| Compound | Case | Theory | Remark | Initial-state ΔBE(O 1s) vs. the O mean in the defect-free film [eV] | Initial-state ΔBE(O 1s) vs. the same atom without the defect [eV] |
|---|---|---|---|---|---|
| amorphous In-Zn oxide (In:Zn = 5:1) | O atom (bonded to 4 In; 3.95 Å from the defect) at an O vacancy (charge 0; the missing O was bonded to 3 In; nearest metals In at 1.7 Å, In at 1.8 Å, In at 2.1 Å, In at 3.5 Å and In at 3.8 Å) | r2SCAN meta-GGA | not checked against measurements; a learned potential made the glass; it may ionize in a larger cell; with the core hole its sign may differ | -0.03 | -0.19 |
| amorphous In-Ga-Zn oxide (In:Ga:Zn = 1:4:1) | O atom (bonded to 1 In, 1 Ga and 2 Zn; 3.37 Å from the defect) at an O vacancy (charge +2; the missing O was bonded to 2 Ga and 1 Zn; nearest metals Ga at 1.9 Å, Zn at 2.1 Å, Ga at 2.6 Å, Ga at 3.4 Å and Ga at 3.4 Å) | r2SCAN meta-GGA | not checked against measurements; a learned potential made the glass; includes a lasting rearrangement of the glass; without the cell's charged background, about 0.2 eV higher per unit of positive charge; with the core hole its sign may differ | -0.16 | 0.21 |
| amorphous Ga-Zn oxide (Ga:Zn = 2:1) | O atom (bonded to 2 Ga and 1 Zn; 3.46 Å from the defect) at an O vacancy (charge +2; the missing O was bonded to 3 Ga; nearest metals Ga at 2.3 Å, Ga at 2.4 Å, Ga at 2.7 Å, Zn at 2.9 Å and Ga at 3.1 Å) | r2SCAN meta-GGA | not checked against measurements; a learned potential made the glass; includes a lasting rearrangement of the glass; without the cell's charged background, about 0.2 eV higher per unit of positive charge; with the core hole its sign may differ | 0.48 | 0.45 |
| Ga2O3 (amorphous) | O atom (neighbours Ga at 1.86 Å (which has 4 O), Ga at 1.92 Å (3 O), Ga at 1.92 Å (5 O); 3.08 Å from the defect) at an O vacancy holding one H (charge -1; as H on metal; the missing O was bonded to 3 Ga; nearest metals Ga at 1.5 Å, Ga at 1.8 Å, Ga at 2.2 Å, Ga at 3.3 Å and Ga at 3.4 Å) | r2SCAN meta-GGA | not checked against measurements; a learned potential made the glass; metals trap two of the electrons; without the cell's charged background, about 0.2 eV higher per unit of positive charge; with the core hole its sign may differ | -0.08 | -0.45 |
| amorphous In-Ga-Zn oxide (In:Ga:Zn = 4:1:1) | O atom (bonded to 3 In; to 4 In without the defect; 2.60 Å from the defect) at an O vacancy (charge +2; the missing O was bonded to 4 In; nearest metals In at 2.2 Å, In at 2.4 Å, In at 2.5 Å, In at 2.7 Å and In at 3.6 Å) | r2SCAN meta-GGA | not checked against measurements; a learned potential made the glass; without the cell's charged background, about 0.2 eV higher per unit of positive charge; with the core hole its sign may differ | 0.44 | 0.34 |
| amorphous 1:1:2 indium-gallium-zinc oxide | O atom (bonded to 1 Ga and 3 Zn; 3.73 Å from the defect) at an O vacancy with one H 4.8 Å away (charge -1; as H on metal; the missing O was bonded to 1 In and 2 Zn; the metals nearest to the vacant site are In at 1.4 Å, Zn at 2.0 Å, Zn at 2.5 Å, Zn at 3.1 Å and Zn at 3.3 Å) | r2SCAN meta-GGA | not checked against measurements; a learned potential made the glass; metals trap two of the electrons, and in HSE06 such forms are almost never as stable as charge +1; without the cell's charged background, about 0.2 eV higher per unit of positive charge; with the core hole its sign may differ | 0.21 | 0.01 |
| amorphous indium gallium oxide with an atomic In:Ga ratio of 1:2 | O atom (bonded to 1 In and 2 Ga; 2.89 Å from the defect) at an O vacancy (charge 0; the missing O was bonded to 2 Ga; nearest metals Ga at 1.6 Å, Ga at 1.7 Å, Ga at 2.6 Å, In at 3.3 Å and In at 3.5 Å) | r2SCAN meta-GGA | not checked against measurements; a learned potential made the glass; with the core hole its sign may differ | -0.07 | -0.08 |
| amorphous indium gallium oxide with an atomic In:Ga ratio of 1:5 | O atom (bonded to 3 Ga; 2.68 Å from the defect) at interstitial H (charge -1; as a hydroxyl; nearest metals Ga at 2.4 Å, Ga at 2.5 Å, Ga at 2.5 Å, Ga at 2.7 Å and Ga at 2.8 Å) | r2SCAN meta-GGA | not checked against measurements; a learned potential made the glass; metals trap two of the electrons, and in HSE06 such forms are almost never as stable as charge +1; without the cell's charged background, about 0.2 eV higher per unit of positive charge; with the core hole its sign may differ | 0.37 | -0.42 |
| amorphous indium zinc oxide with an atomic In:Zn ratio of 1:5 | O atom (bonded to 2 In and 2 Zn; 3.04 Å from the defect) at interstitial H (charge -1; as H on metal; nearest metals In at 1.8 Å, Zn at 1.8 Å, Zn at 2.8 Å, Zn at 2.9 Å and Zn at 3.0 Å) | r2SCAN meta-GGA | not checked against measurements; a learned potential made the glass; usually not the lowest form at this charge; without the cell's charged background, about 0.2 eV higher per unit of positive charge; with the core hole its sign may differ | -0.02 | -0.23 |
| amorphous indium zinc oxide with an atomic In:Zn ratio of 1:2 | O atom (bonded to 2 In and 2 Zn; 2.81 Å from the defect) at an O vacancy (charge +2; the missing O was bonded to 3 Zn; nearest metals Zn at 2.1 Å, Zn at 2.2 Å, Zn at 2.8 Å, Zn at 2.8 Å and Zn at 3.2 Å) | r2SCAN meta-GGA | not checked against measurements; a learned potential made the glass; without the cell's charged background, about 0.2 eV higher per unit of positive charge; with the core hole its sign may differ | 0.46 | 0.39 |
| amorphous gallium zinc oxide with an atomic Ga:Zn ratio of 5:1 | O atom (bonded to 3 Ga and 1 Zn; 2.41 Å from the defect) at an O vacancy holding two H (charge 0; as two H on metals; the missing O was bonded to 3 Ga; nearest metals Ga at 1.9 Å, Ga at 2.1 Å, Ga at 2.6 Å, Ga at 3.0 Å and Ga at 3.4 Å) | r2SCAN meta-GGA | not checked against measurements; a learned potential made the glass; with the core hole its sign may differ | -0.12 | 0.07 |
| amorphous 3:1:1 indium-gallium-zinc oxide | O atom (bonded to 3 In and 1 Zn; 3.21 Å from the defect) at interstitial H (charge -1; as a hydroxyl; nearest metals Zn at 2.6 Å, In at 2.9 Å, In at 2.9 Å, Ga at 3.0 Å and In at 3.1 Å) | r2SCAN meta-GGA | not checked against measurements; a learned potential made the glass; it may ionize in a larger cell; metals trap two of the electrons, and in HSE06 such forms are almost never as stable as charge +1; without the cell's charged background, about 0.2 eV higher per unit of positive charge; with the core hole its sign may differ | 0.50 | -0.08 |